Simulation summary

When Be2Ga4Sn2GeO14 (P1) is calculated with HSE06, the calculated smallest direct gap is 4.33 eV, the mass density is 6.14 g/cc and the energy above the lowest-energy combination of other phases is 17 meV atom⁻¹.

We ran r2SCAN on Ca2Te7O16 (C2) (temperature: 300) and found that its κL along the highest-κ direction at 300 K (r2SCAN, BTE) is 0.85 W/(m K), its κL (avg., isotopically pure, 300 K, r2SCAN-BTE) is 0.70 W/(m K), its Γ_4ph/Γ_total of heat-carrying phonons at 300 K (r2SCAN, BTE) is 26.1 %, its cutoff MFP giving half of the total lattice thermal conductivity at 300 K by the BTE with the r2SCAN meta-GGA is 7.0 nm, its BTE-calculated LTC along the a axis at 300 K using r2SCAN is 0.70 W/(m K) and its lattice contribution to the thermal conductivity along b at 300 K (Boltzmann transport, r2SCAN meta-GGA) is 0.57 W/(m K).

When NiPdCu6Be (I4mm) (spin-orbit: if heavy) is calculated with phonons alone in r2SCAN, at 300 K, the resistivity due to electron-phonon scattering at 300 K is 3.56 micro-ohm cm and the r2SCAN electron mean free path at 300 K, including any spin-orbit correction is 27.6 nm.

When Ni2Be11 (I-43m) is calculated with r2SCAN, the mass density is 3.32 g/cc, the cohesive energy per atom is 4.16 eV/atom and the N(EF) is 0.097 per eV per atom.

We ran r2SCAN on AuSi2P3 (Cmc2_1) (gap: own, wavelength: 1310, thickness: 500) and found that its calculated absorption onset relative to the band gap is 0.33 eV, its calculated Kane parameter Ep for the transition across the lowest direct bandgap is 0.36 eV, its RI at 1310 nm is 3.76 and its birefringence at 1310 nm is 0.151.

We ran r2SCAN, harmonic on β-Al2TiO5 (Cmcm) and found that its r2SCAN-calculated lowest optical vibrational frequency at Γ (minus sign for imaginary modes) is 167 cm-1, its ω_max(Γ) (r2SCAN, no LO-TO splitting) is 896 cm-1, its minimum phonon frequency at zone-boundary points that double the primitive cell (r2SCAN, imaginary shown as negative) is 89 cm-1, its largest imaginary phonon frequency (r2SCAN, given as negative, 0 if none) is 0 cm-1, its maximum phonon wavenumber at the r2SCAN level is 957 cm-1 and its mode-averaged phonon frequency ω_avg from the r2SCAN meta-GGA is 457 cm-1.

When Pt2TiO6 (Pbcn) is calculated with r2SCAN, the volume per atom is 11 Å³ per atom.

When LiCu2TaTe4 (P-42m) is calculated with HSE06, the volume per atom is 30 Å³ per atom.